{"compound": "Zn₇Sr₂F₁₈", "space_group": "P-1", "method": "r²SCAN", "band gap Eg neglecting spin-orbit coupling (r2SCAN) [eV]": 4.92}
{"compound": "CuY₅Te₄", "space_group": "I4/m", "method": "r²SCAN+rVV10", "R at λ = 450 nm [%]": 27, "R at λ = 550 nm [%]": 28, "R at λ = 633 nm [%]": 33, "R at λ = 650 nm [%]": 33}